First-principles data

interstitial H in amorphous InGaZnO4, mean over samples; HSE06 (relaxed in HSE06) (remark: a learned potential made the glass; not checked against measurements; the RPA puts such levels lower in energy); transition level below conduction band (+1/-1, between each charge's most stable site, counting only the hydride at -1): -0.82 eV
SiHCl3 adsorbate on a hydroxylated TiO2(001) anatase surface with a terminal OH coverage of 4.7 per nm², coverage 0.78 per nm², intact; r2SCAN+rVV10 (remark: distant slab atoms move, so it may depend on the cell's size; the real surface's reconstruction is left out); net Bader charge on the adsorbate: 0.15 e; vacuum level shift on adsorption: 0.09 eV
layer of atomic F on the Cu(111) surface, 9.9 F atoms/nm²; BEEF-vdW on rescaled rev-vdW-DF2 geometries (remark: the same calculation in rev-vdW-DF2 missed its lab check on pure metals); mean adsorption energy per F atom (F taken from gaseous HF minus ½ H2, negative if exothermic): -0.06 eV
gas-phase reaction Ga(vinyl)Cl2 → GaHCl2 + C2H2; ωB97M(2)//PBE0-D3(BJ) (remark: not checked against measurements); reaction enthalpy at 298 K: 174.9 kJ/mol
Co(0001) (clean surface), ordered monolayer of the phosphonic acid C2H7O3P (R-PO(OH)2 → RPO3H* + ½ H2, R = ethyl), 4.76 molecules per nm², 1 per cell; optB88-vdW on rev-vdW-DF2 geometries (remark: this kind of calculation missed its lab check; such changes were mostly too negative; noisy by about 0.05 eV); change in work function on coating: -1.65 eV
the reaction cyclo[CH(SiCl2)CHCHCHCH]* → (Cp)* + SiCl2* on Ni-terminated δ-Ni2Si(100) (axes b < a < c); optB88-vdW//rev-vdW-DF2 (remark: the same calculation in rev-vdW-DF2 missed its lab check); activation barrier from the adsorbed reactant: 1.23 eV
bare (100) face of TiN, reaction [Cl]* + Ru(EtCp)2 → EtCp* + [Cl]Ru(EtCp) (Ru(EtCp)2 = bis(ethylcyclopentadienyl)ruthenium) at a full inhibitor layer of dichlorodimethylsilane (bound by SiMe2Cl2 → SiC2H6Cl* + Cl*; 1.7 per nm²), less one molecule per cell,, 1.78 nm² cell, gas at 10 Pa; transition-state theory on optB88-vdW//r2SCAN+rVV10 (remark: not checked against measurements; with estimated vibrations); log10 of the net rate per site in s⁻¹, ignoring competing reactions (150 °C): -28.6; log10 of the net rate per site in s⁻¹, ignoring competing reactions (250 °C): -20.7; log10 of the net rate per site in s⁻¹, ignoring competing reactions (350 °C): -16.9
cyclo-C(CHCH3)CHCHCHCH adsorption structure on Mo(110); detailed balance with unit sticking on optB88-vdW//rev-vdW-DF2 (remark: the same calculation in rev-vdW-DF2 missed its lab check on binding energies); log10 of the desorption rate constant in s⁻¹ (200 °C): -18.8; log10 of the desorption rate constant in s⁻¹ (300 °C): -12.2; log10 of the desorption rate constant in s⁻¹ (400 °C): -7.6
reaction Mo(NH2)(Cp)* → MoCp(NH)* + H* on Mo/N-terminated β-Mo2N(001); rev-vdW-DF2 (remark: this method puts whole depositions too far uphill); reaction energy (each species adsorbed separately): -0.32 eV
interstitial O near the a-Al2O3/a-InGa3Zn2O8 interface, 1.2 Å into the amorphous Al2O3 from interface 2, bonded to 1 Ga + 1 O + 1 Zn at charge +2, bonded to 2 Al + 1 Zn at charge -2; HSE06 (remark: one site in one model; shallow levels aren't counted; includes a wider rearrangement of the stack; its depth differs with its charge); stable charge with the Fermi level at the VBM of amorphous InGa3Zn2O8: 2 e; stable charge with the Fermi level at the CBM of amorphous InGa3Zn2O8: -2 e
acac-release step BHOC(CH3)(CHC(CH3)(O))* ⟶ acac* + BH* at the Rh(211) surface, acac: acetylacetonate; harmonic transition-state theory on RPBE//rev-vdW-DF2 (remark: further bonds break past the saddle); log10 of the backward rate constant in s⁻¹ (300 °C, per site at unit coverages): 3.8
freestanding (011)-oriented ZrO2 thin film 8 cation layers thick, cut from the ferroelectric orthorhombic Pca2_1 phase, polar axis c, with 5 H2O taken up on each face per 38 Å² cell; r2SCAN on r2SCAN+rVV10 geometries (remark: not checked against measurements); energy of the crystal that it was cut from relative to the bulk monoclinic (P21/c) phase: 50.0 meV per cation
the aqueous cleavage of the Si-O bond of Si(OH)2-O in the ring Si(OH)2O(Si(OH)2O)3 (a cluster model of SiO2) by acid hydrolysis with H3O⁺, 3 further explicit waters, etchant at 1 mol/L, an alternative to the lowest path found, associative path; PBE0-D3(BJ)/SMD//B3LYP-D4 (remark: this method missed its lab check; probably too high, as the hydronium must stay beside the bond); Gibbs energy barrier at 25 °C (largest rise from the reactants or any minimum reached first): 83.2 kJ/mol
amorphous InZnO_x (In/Zn = 5/1), O atom (bonded to 3 In and 1 Zn; 2.72 Å from the defect) at an O vacancy holding two H (charge +2; as one H on metal and a hydroxyl; the missing O was bonded to 4 In and 1 Zn; nearest metals Zn at 2.0 Å, In at 2.3 Å, In at 2.6 Å, In at 2.7 Å and In at 2.8 Å); r2SCAN (remark: such values missed their lab check; a learned potential made the glass); quadrupole coupling C_Q of ¹⁷O: 1.12 MHz; field-gradient asymmetry η: 0.16
H segregated at the Σ9 (221)[1-10] symmetric tilt grain boundary in fcc Ir, one solute atom per 0.89 nm²; r2SCAN (remark: not checked against measurements); free-surface segregation energy from an interstitial site in bulk Ir (negative if bound) (solute left where the cleavage finds it): -1.66 eV
bare (110) face of tungsten, tetrakis(dimethylamido)hafnium adsorbed on a full inhibitor layer of 1,2,4-triazole (bound by triazole → C2H3N3*; 2.7 per nm²), 1.48 nm² cell; r2SCAN+rVV10 (remark: not checked against measurements); molecular adsorption energy (negative if bound): -1.30 eV
gaseous Hf(OSiMe3)4; PBE0-D3(BJ); Hf-O distance (centre to ligand): 1.929 Å; intrinsic atomic orbital charge on the central Hf: 1.63 e; Bader charge on the central Hf: 2.70 e
Cu2Al3 (P-3m1), point defect Al_Cu; r2SCAN + dilute-defect thermodynamics (remark: not checked against measurements); effective formation energy at low temperature (stoichiometric crystal): 1.44 eV
polar orthorhombic (Pca21) Hf0.5Zr0.5O2 with Mg on 3.12% of the cation sites and compensating vacancies on 1.56% of the O sites, (111) film at 0% biaxial strain, one quasi-random Zr16Hf15MgO63 cell, single domain, axis 1 the long one and 3 along the polarization as counted from fluorite; PBEsol (remark: not checked against measurements); elastic constant C44: 80 GPa; elastic constant C55: 79 GPa; elastic constant C66: 115 GPa
Ti adatom on Al/Ti-terminated Cmmm Al2Ti(010), ideal cut, lowest-energy termination, with the a axis shorter than b; RPBE (remark: not checked against measurements; its lowest form is Ti on Al's site plus Al adatom; uses lower magnetic states in which it wasn't relaxed); effective formation energy (against the bulk, stoichiometric crystal at 300 °C): 2.22 eV
gas-phase reaction Ta(NEtMe)5 → Ta(NEtMe)4 + NEtMe; r2SCAN-D4//PBE0-D3(BJ) (remark: not checked against measurements); bond dissociation enthalpy at 298 K: 267.0 kJ/mol
monoclinic Mo4O11; optB88-vdW//rev-vdW-DF2 (remark: not checked against measurements; has imaginary modes); energy of formation: -2.18 eV per atom [experiment: formation enthalpy = -2834 kJ/mol (mP60, single crystal, 298.15 K, derived from peritectic phase equilibrium)]
Y_Hf–V_O pair at the 180° domain wall lying in the (100) plane of the polar o-phase (Pca2₁) of HfO2, with the tetragonal pattern reversed and the polar layers in register, charge +1, defect at (0, 0, 0) and (0.25, -0.25, -0.25) of the non-polar parent's cell, 3-fold O site, one defect per 51 Å² of wall; r2SCAN on r2SCAN+rVV10 geometries (remark: not checked against measurements; the defect changes its form as the wall passes; uncorrected for its images' field, which can attract the wall); size of its energy difference between the two domains: 0.132 eV
Ta(NH3)Cp(CO)2 adsorbed on N-terminated ε-TaN(10-11); RPBE//rev-vdW-DF2 (remark: the same calculation in rev-vdW-DF2 missed its lab check; a bond is so stretched that an adsorbate may be little more than its pieces; a pose with a barely broken bond is lower; some starts fell apart, so it may be short-lived); formation energy (against Ta(s), CH4(g), H2O(g), NH3(g) and H2(g)): 7.41 eV
gaseous Co(CO)2(NO)(NH3), name: amminedicarbonyl(nitrosyl)cobalt; ωB97X-D3(BJ); Co-C distance (center to ligand): 1.833 Å; shortest Co-N distance (center to ligand): 1.715 Å; longest Co-N distance (center to ligand): 2.132 Å; C-Co-C angle: 102 degrees; smallest C-Co-N angle: 102 degrees; largest C-Co-N angle: 119 degrees
alpha-quartz GeO2 (P3121), F on O's site, charge 0, spin 1/2, about C1 symmetry, nucleus: O with 2 Ge at 1.74 to 1.78 Å, 1.78 Å from the atom with the most spin; r2SCAN on HSE06 geometries (remark: this charge is never the stable one); quadrupole coupling eQVzz/h of ¹⁷O: -6.73 MHz; net spin on the atom (in its Voronoi cell): 0.114 electrons
SiBr4 + AlH3 → SiHBr3 + AlH2Br (gas-phase ligand exchange); transition-state theory with Eckart tunneling on r2SCAN-D4//ωB97X-D3(BJ) (remark: not checked against measurements; overstated, as the saddle lies below the reactants); log10 of the rate constant in cm³ molecule⁻¹ s⁻¹ (100 °C, high-pressure limit): -13.4; log10 of the rate constant in cm³ molecule⁻¹ s⁻¹ (200 °C, high-pressure limit): -13.4; log10 of the rate constant in cm³ molecule⁻¹ s⁻¹ (300 °C, high-pressure limit): -13.3; log10 of the rate constant in cm³ molecule⁻¹ s⁻¹ (400 °C, high-pressure limit): -13.3
amorphous InGaZnO_x (In/Ga/Zn molar ratio 2/2/1), 28 Ga atoms, defect-free, quenched sample 1; HSE06 on r2SCAN geometries (remark: such values missed their lab check; a learned potential made the glass); mean size of the quadrupole coupling C_Q of ⁷¹Ga (over all): 17.3 MHz; mean size of the quadrupole coupling C_Q of ⁷¹Ga (over the 21 bonded to 4 O): 17.1 MHz; mean size of the quadrupole coupling C_Q of ⁷¹Ga (over the 7 bonded to 5 O): 18.1 MHz
Ni (Fm-3m), He migration by the interstitial mechanism, ferromagnetic; PBEsol + harmonic transition-state theory on rescaled RPBE geometries and vibrations (remark: not checked against measurements; rough, as the barrier is comparable to kT; most of the impurity would be trapped at vacancies, so a measured diffusivity would be lower); log10 of the diffusivity in m²/s (100 °C): -7.9; log10 of the diffusivity in m²/s (400 °C): -7.2; log10 of the diffusivity in m²/s (800 °C): -6.8; activation energy of diffusion (Arrhenius slope at 400 °C): 0.12 eV; log10 of the diffusion prefactor D0 in m²/s (400 °C): -6.3
hydrogen interstitial defect in amorphous In-Ga-Zn oxide of metal composition In:Ga:Zn = 2:1:3, mean over O sites bonded to 1 In + 2 Ga + 1 Zn; r2SCAN (remark: a learned potential made the glass; not checked against measurements); energy relative to the average O site (charge +1): 0.54 eV
GaAs, point defect Ga_As, charge -1, spin 1/2, about C3v symmetry, nucleus: As with 4 Ga at 2.44 to 2.48 Å, 3.95 Å from the atom with the most spin, mean of 3 alike; HSE06 (remark: the isotropic part lacks core polarization; in a test radical the isotropic part was over 25% off the all-electron value); isotropic ⁷⁵As hyperfine coupling a: 39.3 MHz; axial ⁷⁵As hyperfine coupling b (A∥ = a + 2b): 13.1 MHz
Si0.5Ge0.5(100)-(2×1), with one F on each dimer atom, etch step (*Ge)(*GeF)(*Si)SiF + F2(g) → (*Ge)(*Si)SiF2 + *GeF2 (F2 breaking the Si-Ge dimer bond), at a site where one Si atom starts bonded to F at 1.59, Si at 2.36, Ge at 2.39, Ge at 2.47 Å, 1.22 nm² cell; RPBE//r2SCAN+rVV10 (remark: not checked against measurements; one random arrangement of the alloy); reaction energy (from the separated reactants to the product): -6.59 eV